Computed values

Compound & Symmetry & System & Method & Remark & Surface formation energy [J/m2] \\
\hline
ZnAl$_{2}$SiN$_{4}$(212) slab & P$\bar{4}$2m, No. 111 & - & DFT (r2SCAN) & may be polar & 2.97 \\
TaGeSi(103) slab & I4mm, No. 107 & - & DFT (r2SCAN) & - & 1.81 \\
KCu$_{4}$Se$_{3}$(102) slab & P4/mmm, No. 123 & - & DFT (r2SCAN) & - & 0.25 \\
PbW$_{2}$O$_{6}$(221) slab & Fm$\bar{3}$m, No. 225 & - & DFT (r2SCAN) & - & 1.23 \\
CdBe$_{4}$Te$_{5}$(201) slab & P$\bar{4}$m2, No. 115 & - & r²SCAN+rVV10 & perhaps lowered by a distortion & 0.54 \\
AgO(20$\bar{1}$) slab & C2/c, No. 15 & - & DFT-PBEsol & - & 0.90 \\
Be3Al2GeSe4 & C2 & (20-1) surface & r²SCAN+rVV10 & - & 0.73 \\
NaMg$_{4}$V$_{3}$O$_{12}$(213) slab & I$\bar{4}$2d, No. 122 & - & DFT (r2SCAN) & - & 1.20 \\
Ir$_{2}$SnSb(110) slab & Pmc2$_{1}$, No. 26 & - & DFT (r2SCAN) & - & 1.27 \\
CuBS$_{2}$(112) slab & P$\bar{4}$m2, No. 115 & - & DFT (r2SCAN) & - & 0.21 \\
Mg$_{3}$Sb$_{2}$(010) slab & Fdd2, No. 43 & - & DFT (r2SCAN) & - & 0.40 \\
Rb$_{3}$Ge$_{2}$Br$_{7}$(100) slab & P2$_{1}$/c, No. 14 & - & r²SCAN+rVV10 & - & 0.17 \\